DFT results

Within PBEsol on HSE06 geometries, a silicon-for-hafnium substitution in ferroelectric orthorhombic HfO$_{2}$ (charge +1, spin 1/2, about C1 symmetry, nucleus: O with 1 Si at 1.78 Å and 2 Hf at 2.48 to 2.72 Å, with the most spin) (remark: the electron may be partly the host's own) is found to have an isotropic hyperfine parameter a for ¹⁷O of -29.4 MHz, an axial component of the ¹⁷O hyperfine tensor, (A∥ − A$_{iso}$)/2 of -90.6 MHz, a C$_{Q}$(¹⁷O) of -8.01 MHz and a spin density integrated over the atom's Voronoi cell of 0.590 electrons.

Within HSE06, an arsenic–phosphorus defect pair (As$_{\mathrm{Si}}$–P$_{\mathrm{Si}}$) in alpha-quartz O$_{2}$Si in P3$_{2}$21, no. 154 (charge -1, spin 1/2, about C1 symmetry, nucleus: O with 1 Si at 1.58 Å and 1 As at 2.07 Å, 2.07 Å from the atom with the most spin) (remark: this charge is never the stable one) is found to have an isotropic hyperfine parameter a for ¹⁷O of -1.05 MHz, an axial component of the ¹⁷O hyperfine tensor, (A∥ − A$_{iso}$)/2 of -9.41 MHz, a spin density integrated over the atom's Voronoi cell of 0.054 electrons and a local p-channel spin population (PAW-sphere projection) of 0.037 electrons.